Formula	Case	Functional	Remark	Thermochemical threshold energy at 0 K [eV]
dissociative electron capture by gaseous GeHF2Cl to give GeF2Cl + H⁻	-	r2SCAN-D4//ωB97X-D3(BJ)	not checked against measurements	2.67
gas-phase DEA reaction SiFBr2 + e⁻ → SiFBr⁻ + Br	-	ωB97M-V//ωB97X-D3(BJ)	not checked against measurements	1.03
gas-phase dissociative electron attachment e⁻ + SiMeEt → SiMe + C2H5⁻	-	ωB97M-V//ωB97X-D3(BJ)	not checked against measurements	3.29
the gas-phase ion-pair formation e⁻ + As(O)H → AsH⁺ + O⁻ + e⁻	-	PBE0-D3(BJ)//ωB97X-D3(BJ)	not checked against measurements	12.67
electron-impact ion-pair formation from gas-phase Mo(O)H2 giving rearranged MoH2⁺ and O⁻	-	B2GP-PLYP-D3(BJ)//ωB97X-D3(BJ)	not checked against measurements	12.23
gas-phase electron-impact dissociative ionization MnCl(CO)4 + e⁻ → Cl⁺ + Mn(CO)4 + 2e⁻	-	r2SCAN-D4//ωB97X-D3(BJ)	not checked against measurements; a ground state's spin is unsure	16.83
gas-phase dissociative ionization e⁻ + InMe2(PH3) → InMe(PH3) + CH3⁺ + 2 e⁻	-	B2GP-PLYP-D3(BJ)//ωB97X-D3(BJ)	not checked against measurements	10.85
ionizing electron–Fe(NO) collision yielding NO⁺ + Fe + 2e in the gas phase	-	ωB97M-V//ωB97X-D3(BJ)	not checked against measurements; a ground state's spin is unsure; spin-contaminated	10.14
the gas-phase dissociative ionization e⁻ + Ni(OH)2 → Ni(OH)⁺ + OH + 2 e⁻	-	ωB97M-V//ωB97X-D3(BJ)	not checked against measurements	12.38
gas-phase dissociative electron attachment e⁻ + BCl3(NHMe2) → BCl2(NHMe2) + Cl⁻	-	PBE0-D3(BJ)//ωB97X-D3(BJ)	not checked against measurements	1.34
gas-phase ion-pair formation e⁻ + GeCl3(dmp) → GeCl2(dmp)⁺ + Cl⁻ + e⁻	dmp: 3-dimethylaminopropyl	r2SCAN-D4//ωB97X-D3(BJ)	not checked against measurements	5.55
gas-phase dissociative ionization e⁻ + nPrSH → C2H5⁺ + CH2SH + 2 e⁻	parent molecule: 1-propanethiol	r2SCAN-D4//ωB97X-D3(BJ)	not checked against measurements	11.37
the gas-phase dissociative electron attachment e⁻ + MoCl4(OMe) → MoCl4 + OCH3⁻	-	PBE0-D3(BJ)//ωB97X-D3(BJ)	not checked against measurements	0.74
gas-phase dipolar dissociation e⁻ + Fe(CO) → CO⁺ + Fe⁻ + e⁻	-	PBE0-D3(BJ)//ωB97X-D3(BJ)	not checked against measurements; a ground state's spin is unsure; the neutral has a lower form	14.30
the gas-phase dissociative electron attachment e⁻ + Re(O)Me → ReMe⁻ + O	-	CCSD(T)//ωB97X-D3(BJ)	not checked against measurements; some of this molecule's thresholds have a large triples correction; includes a large, rough spin-orbit shift	5.79
dissociative electron capture by gaseous RuH(CO) to give Ru(CO) + H⁻	-	CCSD(T)//ωB97X-D3(BJ)	not checked against measurements	2.15
gas-phase DEA reaction WO(NH2)2 + e⁻ → W(NH2)2⁻ + O	-	B2GP-PLYP-D3(BJ)//ωB97X-D3(BJ)	not checked against measurements	7.57
the gas-phase dissociative ionization e⁻ + TaF4(OiPr) → TaF3(OiPr) + F⁺ + 2 e⁻	-	ωB97M-V//ωB97X-D3(BJ)	not checked against measurements	23.48
gas-phase dissociative electron attachment e⁻ + ZnMe(CF3) → ZnMe⁻ + CF3	-	CCSD(T)//ωB97X-D3(BJ)	not checked against measurements	2.50
production of SH⁻ plus VCl3 by dissociative attachment of a free electron to vapor-phase VCl3(SH)	-	B2GP-PLYP-D3(BJ)//ωB97X-D3(BJ)	not checked against measurements	0.45
gas-phase ion-pair formation e⁻ + PO(OMe)2 → P(OMe)2⁺ + O⁻ + e⁻	-	r2SCAN-D4//ωB97X-D3(BJ)	not checked against measurements	10.64
dissociative electron capture by gaseous SiCl(NH2) to form the SiCl⁻ anion and neutral NH2	-	PBE0-D3(BJ)//ωB97X-D3(BJ)	not checked against measurements	3.07
dissociative (e,2e) reaction of gas-phase LuH yielding Lu⁺ and atomic H	-	B2GP-PLYP-D3(BJ)//ωB97X-D3(BJ)	not checked against measurements	8.22
the gas-phase dissociative ionization e⁻ + IrCp(C2H4)(CO) → Ir(C2H4)(CO)⁺ + Cp + 2 e⁻	-	r2SCAN-D4//ωB97X-D3(BJ)	not checked against measurements	11.74
the gas-phase dissociative ionization e⁻ + CH2NH2 → NH2CH⁺ + H + 2 e⁻	parent molecule: aminomethyl radical	r2SCAN-D4//ωB97X-D3(BJ)	not checked against measurements	11.28
gas-phase electron-impact dissociative ionization PtI3 + e⁻ → I⁺ + PtI2 + 2e⁻	-	B2GP-PLYP-D3(BJ)//ωB97X-D3(BJ)	not checked against measurements; includes a large, rough spin-orbit shift	11.92
the gas-phase dissociative electron attachment e⁻ + SiMeCl3 → SiCl3⁻ + CH3	-	B2GP-PLYP-D3(BJ)//ωB97X-D3(BJ)	not checked against measurements	1.08
the gas-phase dissociative ionization e⁻ + MoHF → MoF + H⁺ + 2 e⁻	-	r2SCAN-D4//ωB97X-D3(BJ)	not checked against measurements	16.14
gas-phase dissociative electron attachment e⁻ + AlCl2(SMe) → AlCl2 + SMe⁻	-	CCSD(T)//ωB97X-D3(BJ)	not checked against measurements	2.01
the gas-phase dissociative ionization e⁻ + tBuCl → tBu + Cl⁺ + 2 e⁻	parent molecule: tert-butyl chloride	B2GP-PLYP-D3(BJ)//ωB97X-D3(BJ)	this method's mean absolute error is over its lab check's limit	16.39
gas-phase DEA reaction SFCl + e⁻ → SF⁻ + Cl	-	PBE0-D3(BJ)//ωB97X-D3(BJ)	not checked against measurements	0.71
gas-phase dissociative ionization e⁻ + W(NtBu)2(NMe2) → W(NtBu)(NMe2)⁺ + NtBu + 2 e⁻	-	PBE0-D3(BJ)//ωB97X-D3(BJ)	not checked against measurements; a ground state's spin is unsure	11.81